Relaxed structures from a DFT study of the gas-phase protolysis MoI4 + (CH3)3CNH2 → Mo((CH3)3CNH)I3 + HI

They can include metastable forms and fragments. Learned potentials proposed many of the starting structures.

A free molecule (4 C, 10 H, 3 I, 1 Mo and 1 N atoms, triplet), relaxed in ωB97X-D3(BJ):
19
pbc="F F F"
Mo -0.561 2.059 -1.041
C -0.074 -0.755 1.782
H -0.251 -1.829 1.95
H -0.955 -0.194 2.131
H 0.793 -0.454 2.392
C 0.183 -0.48 0.297
C -1.04 -0.871 -0.539
H -1.95 -0.368 -0.175
H -0.889 -0.63 -1.606
H -1.214 -1.956 -0.48
C 1.431 -1.218 -0.199
H 2.321 -0.906 0.371
H 1.608 -1 -1.263
H 1.312 -2.306 -0.075
N 0.399 0.968 0.121
H 1.157 1.353 0.677
I 0.65 4.279 -0.597
I -2.944 2.627 -0.218
I 0.022 1.678 -3.529

A free molecule (4 C, 10 H, 3 I, 1 Mo and 1 N atoms, singlet), relaxed in ωB97X-D3(BJ):
19
pbc="F F F"
Mo 0.101 -1.596 1.781
C -1.293 1.252 -0.738
H -1.323 2.189 -0.158
H -1.296 1.515 -1.808
H -2.203 0.675 -0.515
C -0.043 0.437 -0.391
C -0.024 -0.875 -1.182
H 0.078 -0.672 -2.258
H 0.837 -1.504 -0.894
H -0.954 -1.444 -1.031
C 1.235 1.241 -0.654
H 1.302 1.525 -1.716
H 1.247 2.163 -0.052
H 2.123 0.646 -0.392
N -0.09 0.102 1.045
H -0.196 0.909 1.652
I -1.973 -3.1 1.481
I -0.038 -0.971 4.259
I 2.511 -2.49 1.572

The reactants' complex (4 C, 11 H, 4 I, 1 Mo and 1 N atoms, triplet), relaxed in ωB97X-D3(BJ):
21
pbc="F F F"
Mo -1.311 2.061 1.174
I -0.172 3.27 -0.781
I -0.042 1.274 3.276
I -3.724 1.221 0.831
I -2.079 4.275 2.291
C 0.395 -2.144 -0.124
H -0.535 -2.602 -0.499
H 0.486 -2.371 0.952
H 1.241 -2.622 -0.641
C 0.402 -0.629 -0.368
C 0.26 -0.348 -1.864
H 0.241 0.73 -2.069
H 1.107 -0.79 -2.409
H -0.667 -0.795 -2.262
C 1.686 -0.019 0.191
H 1.7 1.072 0.06
H 2.553 -0.441 -0.339
H 1.798 -0.239 1.262
N -0.799 -0.049 0.334
H -1.619 -0.288 -0.22
H -0.921 -0.567 1.203
